DFT results

- Cs₃LiI₄ (Cmcm): r²SCAN+rVV10 computed minimum direct band gap 4.37 eV, computed electronic band gap E_g with SOC included 4.10 eV
- C₃₅H₃₃NO₄S (P1): HSE06 computed minimum direct band gap 3.94 eV, computed electronic band gap E_g with SOC included 3.89 eV
- C₁₂H₈MnN₂O₄ (C2/c): r²SCAN+rVV10 computed minimum direct band gap 1.60 eV
- Cs₂TlYCl₆ (P2₁/c): HSE06 computed minimum direct band gap 5.30 eV, computed electronic band gap E_g with SOC included 4.87 eV, computed SOC-corrected minimum direct gap 4.92 eV
- CsLi₂CeCl₆ (R-3): HSE06 computed minimum direct band gap 4.85 eV
- K₂Ba₃Br₈ (Cmmm): HSE06 computed minimum direct band gap 5.16 eV, computed electronic band gap E_g with SOC included 5.12 eV
- barium hafnium sulfide (R-3): r²SCAN+rVV10 computed minimum direct band gap 2.92 eV, computed electronic band gap E_g with SOC included 2.84 eV
- Sr2MgAsP (Cmc21): HSE06 computed minimum direct band gap 2.19 eV, computed electronic band gap E_g with SOC included 1.93 eV